Computed values

* ordered Zr$_{0.5}$Ti$_{1.5}$VSi$_{3}$ (space group Pm, no. 6), neutral v$_{\mathrm{Ti}}$ (next to 8 Si, 2 Ti and 2 V), periodic cell with 24 atoms: DFT-r2SCAN electronic density of states near the Fermi level (within about 0.4 eV) 0.621 states/eV per atom
* Au$_{4}$Y (space group C2/m, no. 12): DFT-PBEsol (remark: doubtful: it relaxed to a cell whose proportions differ from the given one's by over 8%) formation energy from the elements -0.61 eV/atom
* TaHfSi, (001) film, thickness ≈ 7 Å, indices referred to the ordered cell: DFT-PBEsol electronic density of states near the Fermi level (within about 0.2 eV) 0.594 states/eV per atom
* VTi$_{2}$Ta$_{3}$C$_{6}$ (space group P$\bar{1}$, no. 2), Sn$_{\mathrm{Ta}}$ (site 2 of 2), 1 in every 6 substituted: r2SCAN+SOC (remark: doubtful: it includes the strain energy of another functional's geometry) substitution energy E$_{sub}$ 6.35 eV
* AgCa$_{2}$O$_{6}$At (space group R3, no. 146): MS1 calculated max. energy gap near E$_{F}$ 2.523 eV, calculated highest occupied to lowest unoccupied eigenvalue gap 0.000 eV
* laitakarite (Bi$_{4}$Se$_{3}$) (space group R$\bar{3}$m, no. 166), C$_{\mathrm{Se}}$ (3-fold site), 1 in every 12 substituted: vdW-DF2 calculated highest occupied to lowest unoccupied eigenvalue gap 0.000 eV
* CuCaBN (space group P4/nmm, no. 129), Pb$_{\mathrm{Ca}}$, 1 in every 8 substituted: r2SCAN+SOC electronic density of states near the Fermi level (within about 0.4 eV) 0.252 states/eV per atom
* ScHf5C6, (010) film, about 10 Å thick ({110} on the underlying cubic axes), with Zr for the outermost Hf: DFT-PBEsol avg. NN distance r$_{NN}$ 2.225 angstrom, thickness between the outermost atoms 8.031 angstrom, distance from a substituent to the closest unsubstituted atom of the slab 2.179 angstrom
* ordered CaIrGa$_{0.5}$Al$_{0.5}$ (space group C2/c, no. 15), (001)-oriented surface, 8.3 Å thick: r2SCAN+D3(BJ)+SOC electronic density of states near the Fermi level (within about 0.2 eV) 0.513 states/eV per atom
* ordered Mg$_{0.25}$Cd$_{0.25}$Zn$_{0.5}$S (space group P3m1, no. 156): DFT-r2SCAN calculated max. energy gap near E$_{F}$ 2.182 eV, calculated highest occupied to lowest unoccupied eigenvalue gap 2.182 eV
* Pd$_{5}$V (space group Cmmm, no. 65), (100)-oriented surface, 3.8 Å thick: DFT-HSE06 (remark: doubtful: it includes the strain energy of another functional's geometry) surface formation energy 1.49 J/m2
* Ta$_{3}$TeI$_{7}$ (space group P6$_{3}$mc, no. 186): HSE06+D3(BJ) average electron effective mass 0.97 m₀
* Y$_{4}$SnC$_{2}$Bi (space group P$\bar{6}$m2, no. 187), neutral V$_{\mathrm{Y}}$ (site 1 of 2), vs. pure elements, 32 atoms/cell: PET-OMAD-S (machine-learned potential) E$_{f}$ 4.45 eV
* Au$_{3}$Zr (space group Pmmn, no. 59), (100)-oriented surface, 4.8 Å thick: HISS+SOC calculated E$_{gap}$ 0.00 eV
* Rh$_{4}$Mg$_{8}$Ca (space group C2/m, no. 12): DFT-PBEsol electronic density of states near the Fermi level (within about 0.4 eV) 0.539 states/eV per atom
* Bi$_{2}$BaF$_{12}$ (space group P$\bar{1}$, no. 2), sheet, layer count 2: HSE06+D3(BJ) (remark: doubtful) directional harmonic mean hole mass ⟨1/m$_{h}$*⟩⁻¹ 5.539 m₀
* Y$_{5}$Ge$_{3}$ (space group P6$_{3}$/mcm, no. 193): HSEsol electronic density of states near the Fermi level (within about 0.4 eV) 0.415 states/eV per atom
* Al$_{5}$FeSc (space group P4/mmm, no. 123), Ni$_{\mathrm{Fe}}$, 1 in every 4 substituted: DFT-HSE06 electronic density of states near the Fermi level (within about 0.4 eV) 0.259 states/eV per atom
* SnPd$_{14}$Ti (space group P4/mmm, no. 123), neutral V$_{\mathrm{Pd}}$ (site 2 of 5), periodic cell with 32 atoms: DFT-r2SCAN average outward movement of the atoms coordinating the defect site -0.019 angstrom, maximum change in position of a host atom 0.031 angstrom
* PtCo$_{4}$Ir$_{3}$ (space group P4mm, no. 99), (110)-oriented surface, 5.6 Å thick: DFT-r2SCAN avg. NN distance r$_{NN}$ 2.502 angstrom, slab thickness between the outermost nuclei 4.019 angstrom, shortest interatomic distance 2.359 angstrom
* Al$_{2}$SiTe (space group I$\bar{4}$2d, no. 122): mBEEF directional harmonic mean hole mass ⟨1/m$_{h}$*⟩⁻¹ 0.284 m₀
* SnAu$_{3}$Mg$_{2}$Sr$_{3}$ (space group Amm2, no. 38), (010)-oriented surface, 6.7 Å thick: N12 work function Φ 2.45 eV
* ordered CdGeP$_{0.5}$Sb$_{1.5}$ (space group C2, no. 5): MS-PBEl volume per atom 29.2 A^3/atom
* Pt$_{2}$SnVSe$_{8}$ (space group C2/m, no. 12): rVV10 electronic density of states near the Fermi level (within about 0.4 eV) 0.474 states/eV per atom, G$_{Hill}$ 23.00 GPa, isotropic Young's modulus in the Voigt–Reuss–Hill (VRH) scheme 59.65 GPa, highest spin moment of any atom 1.499 μ_B, ν (Hill average) 0.297